crystal	symmetry	functional	remark	result	measured
monoclinic Bi₂CoO₅	C2/m, #12	r²SCAN+U+rVV10	-	density 9.18 g/cm³; energy above competing phases 138 meV/atom; states at Fermi level 0.25 per eV per atom	-
orthorhombic tungsten(IV) oxide	Pnma, #62	r²SCAN	-	formation energy -2.10 eV per atom	WO2 (P21/c): formation enthalpy -134 kcal/mol
YMoSbO7	P21/c	r²SCAN+rVV10	-	density 5.62 g/cm³; energy above competing phases 29 meV/atom; cohesive energy 5.74 eV/atom	-
trigonal Mg₂Ga₂S₅	P3̄m1, #164	HSE	-	computed least direct gap 2.37 eV; computed band gap with spin-orbit coupling 2.33 eV	-
Mg3NF3	Pm-3m	r²SCAN	-	bulk modulus 120 GPa	-
tetragonal Ti₃VN₄	I4/mmm, #139	r²SCAN	-	shear modulus 194 GPa; Young's modulus 475 GPa	-
hexagonal TiNb₄Te₂Se₆	P6₃/mmc, #194	GGA-PBEsol	the magnetic order is undecided	net magnetic moment 0.00 μB per atom	-
triclinic SrW₂O₇	P1, #1	r²SCAN	-	formation energy -2.63 eV per atom	-
orthorhombic gallium sesquiselenide	-	r²SCAN+rVV10	-	formation energy -0.69 eV per atom	Ga2Se3 (cubic, F-43m): formation enthalpy -408.8 kJ/mol (298 K)
orthorhombic YCo	Pnma, #62	r²SCAN	-	net magnetic moment 0.00 μB per atom	YCo (amorphous): saturation moment per atom 0.3 μB (film, 4.2 K)
Cr2Zn	Cmme	r²SCAN	-	net magnetic moment 0.00 μB per atom	-
LaThC	P4/nmm	r²SCAN+rVV10	-	volume 25.4 Å³ per atom	-
rhombohedral As₉F	R3, #146	r²SCAN+rVV10	-	bulk modulus 13 GPa	-
rhombohedral Sc₂CHF	R3̄m, #166	HSE	-	computed least direct gap 1.91 eV	-
Mn3Ir5	Cmmm	r²SCAN with spin-orbit coupling in second variation	-	orbital moment of the most magnetic atom in r2SCAN 0.079 μB	-
monoclinic Ge₂MoS₇	P2, #3	r²SCAN+rVV10	-	computed least direct gap 1.81 eV	-
Ni5N	I4/m	r²SCAN	-	formation energy 0.07 eV per atom	-
trigonal zinc titanium nitride(011̄2)	P3m1, #156	r²SCAN	-	surface energy 1.40 J/m²	-
Fe2OsAl	P42/mmc	r²SCAN	-	shear modulus 89 GPa; Young's modulus 233 GPa	-
monoclinic MgCoTe₃	C2/m, #12	r²SCAN+rVV10	-	formation energy -0.37 eV per atom	-
CsMn2SbBr2	P222	r²SCAN	-	net magnetic moment 0.42 μB per atom	-
cubic ThUTc₄	F4̄3m, #216	r²SCAN	-	net magnetic moment 0.05 μB per atom	-
CaCu5-type YFe5	P6/mmm	r²SCAN	-	bulk modulus 119 GPa	-
orthorhombic SrAgNbO₄	Imma, #74	r²SCAN	-	volume 15.2 Å³ per atom	-
orthorhombic Li₇Fe₄Co₄As₈	Pmm2, #25	r²SCAN	-	density 5.08 g/cm³; energy above competing phases 57 meV/atom; cohesive energy 3.54 eV/atom; states at Fermi level 0.33 per eV per atom	-
tetragonal Nb₃In	P4/mmm, #123	r²SCAN	-	formation energy -0.09 eV per atom	-
MnZrO4	I41md	r²SCAN	-	density 5.28 g/cm³; energy above competing phases 117 meV/atom; cohesive energy 6.14 eV/atom	-
ThGeO4	I41/a	r²SCAN	-	bulk modulus 189 GPa	bulk modulus 184 GPa (scheelite)
monoclinic AsTeO₄Br	P2₁/m, #11	r²SCAN+rVV10	-	computed least direct gap 3.21 eV	-
trigonal Al₂HfN₃	P3m1, #156	r²SCAN	-	volume 10.9 Å³ per atom	-
triclinic Fe₄SnSe₃S₂	P1̄, #2	r²SCAN+rVV10	-	computed least direct gap 0.10 eV	-
hexagonal FeCo₇	P6̄m2, #187	r²SCAN	-	net magnetic moment 1.88 μB per atom	-